Simulation summary

•Si≡(Ge,O,Si) dangling bond near the interface of the HfO2/SiO2/Si0.75Ge0.25(001) stack with the Si0.75Ge0.25 strained to Si (0.6 Å into the Si0.75Ge0.25 from interface 1, the upper (001) face of Si0.75Ge0.25 against SiO2, total charge 0, reaction: Si• + H2O → Si-OH + H) was studied in r2SCAN+rVV10 (remark: one path at one site in one model; the released atom ends up bonded, not free; an end point may not be fully relaxed; not checked against measurements), where its ETS relative to neutral DB + H2O(g) equals 0.03 eV.

a near-interface Si dangling bond backed by three Si, HfO2 on Si(001) (0.7 Å into the Si from interface 2, the lower (001) face of Si against HfO2, total charge 0, reaction: Si• + H2O → Si-OH + H) was studied in HISS (remark: one path at one site in one model; the bonds that change differ from those named; the released atom ends up bonded, not free; only one step of a longer route, starting from an intermediate; not checked against measurements), where its ETS relative to neutral DB + H2O(g) equals -0.42 eV and its relative energy of the final state (zero: separated neutral dangling bond and H2O gas molecule) equals -2.31 eV.